* Y₂RhNiAl (space group Imm2): PET-OMat-S (machine-learned potential) volume 19.6 Å³/atom
* W3MoSSe7 (space group Pm), As substituting for Se (site 6 of 7), 1 in 14: r²SCAN+rVV10 calculated widest gap near the Fermi level 0.920 eV, calculated gap between filled and empty levels 0.000 eV
* Nb3SiC (space group Cmcm), B substituting for C, 1 in 6: LDA density of states within about 0.4 eV of the Fermi level 0.432 states/eV per atom
* beta-V₂O₅, bromine-for-oxygen substitution (Br_O) (site 5 of 5), 1/20 substitution: r2SCAN (remark: doubtful: differences from other cells or methods may come from unequal k-meshes, smearings or other settings) largest spin moment on one atom 0.236 μB
* CsCaN₃O₆ (space group R3): r2SCAN calculated widest gap near the Fermi level 3.131 eV, calculated gap between filled and empty levels 3.131 eV
* Fe₂PtPdNi₂ (space group P4/mmm): r2SCAN formation energy -0.09 eV/atom
* Ac₂SiBr₂, neutral bromine-site vacancy (V_Br) in a sheet, calculated in a cell of 35 atoms: r2SCAN (remark: doubtful) work function 3.99 eV
* Zr₂FeNi₉ (space group P4/mmm), neutral iron-site vacancy (V_Fe), pure-element reservoirs, 48-atom supercell: PET-OMat-S (machine-learned potential) formation energy 1.49 eV
* Li₃NbO₄ (space group P2/c), zinc-for-lithium substitution (Zn_Li) (site 2 of 3), 1/12 substitution: r2SCAN substitution energy 3.40 eV
* ThCr2Si2-type BaRh₂As₂, ruthenium-for-rhodium substitution (Ru_Rh), dopant: Ru, 25%: AM05 density of states within about 0.4 eV of the Fermi level 0.567 states/eV per atom
* Ge₃PO₄F₃ (space group P1), sulfur-for-oxygen substitution (S_O) (site 3 of 4), dopant: S, 6.25%: PBEsol lattice constant a 4.636 Å, lattice constant b 6.865 Å, lattice constant c 7.055 Å, mean distance from the doped site to its nearest neighbour 2.030 Å, change in volume per atom 2.366 %
* Nb₃MoCN₂ (space group Immm), (100)-oriented surface, 8.7-Å-thick slab: WC density of states within about 0.2 eV of the Fermi level 0.511 states/eV per atom
* Co₂NiAl₃ (space group P3m1), neutral cobalt-on-nickel antisite defect (Co_Ni), calculated in a cell of 54 atoms: BEEF-vdW density of states within about 0.4 eV of the Fermi level 0.703 states/eV per atom, spin polarisation near the Fermi level -40.77 %, net spin moment of the cell 22.92 μB, largest spin moment on one atom 1.477 μB
* VW₄CN₄ (space group P3m1): r²SCAN+SOC density of states within about 0.4 eV of the Fermi level 0.397 states/eV per atom
* MgY₂O₄ (space group Imma), zirconium-for-yttrium substitution (Zr_Y) (6-fold site), 1/8 substitution: AM05 (remark: doubtful) net spin moment of the cell 0.049 μB, largest spin moment on one atom 0.015 μB
* Y₄PdCu₂Zn, (11-20)-oriented slab, approx. thickness: 7 Å, orientation: {110} (parent cubic basis), substitution: Li for outermost Cu: PBEsol mean distance to the nearest neighbour 2.913 Å, height between the outermost atoms 6.227 Å, distance from a replaced site to the nearest atom of the rest of the film 3.079 Å